magnesium carbodiimide (R-3m, rhombohedral), neutral oxygen interstitial (O<sub>i</sub>), 32-atom cell, chemical potentials of the pure elements
functional: MACE-MPA-0 (machine-learned potential)
defect formation energy: 0.99 eV

Al<sub>5</sub>P<sub>2</sub>As<sub>3</sub> (I-4m2, tetragonal), (100) surface plane, 4.0 Å thick
functional: DFT (r2SCAN)
surface energy: 0.74 J/m2

Heusler TiFe<sub>2</sub>Sn (Fm-3m, cubic), antimony on the tin site (Sb<sub>Sn</sub>), 1 of 8 replaced
functional: DFT-PBEsol
density of states within about 0.4 eV of the Fermi level: 0.442 states/eV per atom
net spin moment of the cell: 0.191 μB
largest spin moment on one atom: 0.018 μB

B2 AlNi (Pm-3m), (110) surface, 4.1 Å film
functional: PET-OMat-S (machine-learned potential)
surface energy: 1.61 J/m2

V<sub>2</sub>CoNiSi<sub>2</sub> (R3m, rhombohedral), neutral nickel vacancy (Vac<sub>Ni</sub>), simulation box of 24 atoms
functional: LAK
net spin moment of the cell: 0.006 μB
largest spin moment on one atom: 0.140 μB

ZnInAlO<sub>4</sub> (Imma, orthorhombic), nickel on the indium site (Ni<sub>In</sub>), 1 of 4 replaced
functional: r²SCAN+rVV10
remark: doubtful: it includes the strain energy of another functional's geometry
substitution energy: 1.42 eV

GeSb<sub>2</sub>Se<sub>4</sub> (R-3m, rhombohedral), neutral selenium vacancy (V<sub>Se</sub>) (next to 3 Ge and 3 Se), biaxial ε<sub>∥</sub> = +1.5%, (0001) plane in the ordered lattice's basis, cell size 28 atoms
functional: DFT-PBEsol
density of states within about 0.4 eV of the Fermi level: 0.353 states/eV per atom

TiCuSb (P6<sub>3</sub>/mmc, hexagonal), (10-10) surface plane, 7.8 Å thick
functional: MACE-MPA-0 (machine-learned potential)
surface energy: 0.82 J/m2